First-principles data

crystal	symmetry	case	method	result
hexagonal SrNi3Ge2	P6_3/mmc, no. 194	-	phonons alone in r2SCAN, at 300 K	electron mean free path λ at room temperature (r2SCAN, with any SOC correction) 9.9 nm; phonon-limited electrical resistivity at room temperature 12.63 μΩ cm
BaAu2GeSe4	I222	(010) surface	r2SCAN meta-GGA	ionization energy 5.71 eV